Calculated properties

gaseous Mo(NtBu)2Br2⁻, doublet, anion of: dibromobis(tert-butylimido)molybdenum / ωB97X-D3(BJ) / N–Mo–N angle 114 deg